tetragonal Mn6RhPt [P4/mmm], (100) slab
functional: r2SCAN meta-GGA
surface energy σ: 2.0 J/m²

monoclinic Ba8Sb4O17 [Cm]
functional: r2SCAN meta-GGA
V/N: 17 Å3/atom

monoclinic CeRuGe5 [C2/m]
functional: r2SCAN meta-GGA
remark: the magnetic order is undecided
largest atomic magnetic moment: 0.79 Bohr magnetons
saturation magnetization: 0.00 T
spin polarization ratio at the Fermi energy (absolute value): 0.00 %
energetic preference for ferromagnetism over the lowest-lying alternative ordering: -2 meV per magnetic atom

orthorhombic CsN2 [Immm], (211) slab
functional: r2SCAN meta-GGA
surface energy σ: 0.2 J/m²

GdInO3 [P63cm]
functional: HSE06 hybrid DFT
remark: the magnetic order is undecided
magnetic moment: 0.5 μB per atom

orthoferrite SmFeO3 [Pnma]
functional: r2SCAN+rVV10
remark: 4f moments left out
magnetic moment: 0.0 μB per atom
measured: saturation moment per atom = 0.0082 μB (orthoferrite, in a saturating field, weak ferromagnetic moment of canted antiferromagnet)

NaSbI4 [P2/c]
functional: r2SCAN+rVV10
V/N: 39 Å3/atom

cubic Li6MgI8 [Fm-3m]
functional: HSE06 hybrid DFT
computed energy band gap: 4.5 eV

LaCoO3 [C2/c]
functional: r2SCANh
computed minimum vertical gap between the valence and conduction bands: 1.93 eV
mass per unit volume: 7.19 g/cc
energy relative to competing phases: -34 meV per atom
measured: LaCoO3 (R-3c): band gap = 0.3 eV; LaCoO3 (perovskite, R-3c): density = 7.3 g/cm³ (from unit-cell volume)

tetragonal Sr3Ga2O6 [I4/mmm]
functional: HSE06 hybrid DFT
computed minimum vertical gap between the valence and conduction bands: 3.57 eV

monoclinic MnFe3Al [P21/c], (010) slab
functional: r2SCAN meta-GGA
surface energy σ: 2.0 J/m²

rhombohedral Fe2Co2Al [R-3m], (11-20) slab
functional: r2SCAN meta-GGA
surface energy σ: 2.5 J/m²

tetragonal LuMn2Ga2C [P4/mmm]
functional: r2SCAN meta-GGA
V/N: 15 Å3/atom

rhombohedral SeF6 [R-3]
functional: derived from diffusion Monte Carlo on cohesion (with LDA's fixed nodes) and from the RPA on formation and cohesion (on r2SCAN's orbitals)
RPA underestimate of E_coh: 0.21 eV atom⁻¹

Ti3GeC [Cmcm]
functional: r2SCAN meta-GGA
formation energy: -0.9 eV atom⁻¹

rhombohedral ordered Zr0.75Ti0.25N [R-3m]
functional: r2SCAN meta-GGA
shear modulus of elasticity: 164 GPa
elastic modulus: 408 GPa